First-principles data

* RaMnTeO6 in P312, no. 149: DFT-r2SCAN maximum site-projected spin moment 2.640 μ_B
* η-Ti4Ni2O, Mn-on-Ni substitution (Mn_Ni), 1 of 8 replaced: r2SCAN+rVV10 ΔE_sub 0.6 eV
* TaVB2 in Pm, no. 6: DFT-PBEsol average volume per atom 10 Å3/atom
* BaIr2In9 in P6/mmm, Sn substituting for In (10-fold site), 1 in 18: r2SCAN+SOC (remark: doubtful: it includes the strain energy of another functional's geometry) ΔE_sub 0.4 eV
* LiTaCoGa in F-43m, no. 216, Hf-on-Ta substitution (Hf_Ta), 1 of 8 replaced: MS-PBEl (remark: doubtful: it includes the strain energy of another functional's geometry) ΔE_sub -0.2 eV
* In2TeS4 in I4/m, no. 87: DFT-r2SCAN hole effective mass mh* harmonically averaged over directions 2.331 m_e
* SrMg5O6 in C2/m: rigid-ion Morse (force field) Voigt–Reuss–Hill shear modulus 72.07 GPa, Young's modulus E in the Hill approximation 183.5 GPa, highest zone-center phonon frequency of the computed cell 662.5 cm^-1, Poisson's ratio from the Hill-averaged bulk and shear moduli 0.273, polycrystalline longitudinal elastic wave velocity vl 7.692 km s⁻¹, S-wave velocity of the polycrystalline material 4.296 km s⁻¹
* delafossite CuInO2 in R-3m, no. 166, Rh-on-In substitution (Rh_In), 1 of 7 replaced: DFT-HSE06 calculated largest gap near EF 1.953 eV, calculated E_gap (HOMO-LUMO) 1.953 eV
* Sr2Ca2MgAg in P-1: PET-OMat-S (machine-learned potential) compression modulus 19 GPa
* β1-Cu3Al in Fm-3m, Pb substituting for Al, 1 in 8: DFT-PBEsol ΔE_sub 2.2 eV
* Fe3Pt4PdNi4 in Pm, no. 6: DFT-r2SCAN lattice parameter a 5.254 angstrom, unit-cell parameter b 3.800 angstrom, c 8.205 angstrom
* YRh2Sn in P63/mmc, neutral Rh-on-Y antisite, 32-atom cell, from the pure elements: PET-OMAD-S (machine-learned potential) E_f 3.0 eV